First-principles data

| Crystal | System | Functional | Remark | Result |
|---|---|---|---|---|
| boundary diffusion of Ga in hcp Ru along the (10$\bar{1}$2)[1$\bar{2}$10] symmetric tilt boundary | - | DFT (PBEsol) | the same calculation in r2SCAN missed its lab check | migration barrier of the pair of substitutional Ga and a vacancy on Ru sites (along [1-210]) 2.31 eV; migration barrier of the pair of substitutional Ga and a vacancy on Ru sites (along [10-1-1]) 2.75 eV; migration barrier of the Ga interstitial or interstitialcy (along [1-210]) 0.77 eV |
| amorphous oxide of Ga and Zn in the atomic ratio 1:2 | O atom (bonded to 4 Zn at 1.94 to 1.99 Å), pristine, quenched model 7 | r2SCAN with semicore states | such values missed their lab check; a learned potential made the glass | quadrupole coupling C_Q of ¹⁷O 1.28 MHz |